Calculated properties

At the DFT (r2SCAN) level, BiInK2O4 (P2/m) shows an In quadrupolar coupling magnitude of 124 MHz and a highest zero-field quadrupole resonance frequency of the In nuclei of 20.7 MHz.

At the r²SCAN+U level, CeO3Sc (Pnma) shows a largest local spin moment inside an integration sphere of 0.93 Bohr magnetons and an energy by which the best altermagnetic configuration is favored over the best non-altermagnetic one of -0.1 meV per magnetic atom.

According to DFT (r2SCAN), Al3La2Sn (Pmm2) has a resistivity–mean free path product along the worst axis of 31.7 ×10⁻¹⁶ Ω m².

According to r²SCAN+rVV10, C13H13BrCuN2O2 (P-1) has a volume of 9.8 Å³ per atom.

According to r²SCAN+U, Na2NiInF7 (Pnma) has an E_above_hull of 0.0 meV atom⁻¹ and a mass density of 4.19 g cm⁻³.

At the r²SCAN+rVV10 level, CaH2SnSr2 (Cmcm) shows a formation energy per atom of -0.74 eV atom⁻¹.

At the r²SCAN+rVV10 level, C6H10CuLi2O11 (P-1) shows a principal EFG component Vzz at the Cu site of -13.9 ×10²¹ V/m², an EFG asymmetry parameter η at the Cu site of 0.27, a Cu quadrupolar coupling magnitude of 73.9 MHz and a highest zero-field quadrupole resonance frequency of the Cu nuclei of 37.4 MHz.

According to r²SCAN+U+rVV10, FeI6Np (P-31m) has a hole eff. mass (ab plane) of 2.5 mₑ and an effective mass of holes in the c direction of 8.7 mₑ.

At the DFT (r2SCAN) level, Ti3Mo2Zn (Cmmm) shows an intraband plasma frequency of 4.62 eV, a r.m.s. Fermi speed of 3.91 ×10⁵ m/s, a λ × ρ0 of 9.57 ×10⁻¹⁶ Ω m², a lowest plasma frequency ωp of 3.86 eV, a ħω_p (max) of 5.72 eV and a product of resistivity and electron mean free path along the most favourable axis of 6.21 ×10⁻¹⁶ Ω m².

According to DFT (r2SCAN), BiMg3Rh4 (R-3m) has a width of the photon-energy range with hyperbolic dispersion of 0.00 eV and a ⟨ε2^inter⟩ (800–2500 nm) of 28.

According to DFT (r2SCAN), Ag3F8Se (C222) has a formation energy per atom of -1.36 eV atom⁻¹.

According to DFT (r2SCAN), B3C4Tm4 (P-1) has an average Bader volume of Tm of 13.5 Å3, an average Bader volume of B of 7.7 Å3 and an average Bader volume of C of 16.3 Å3.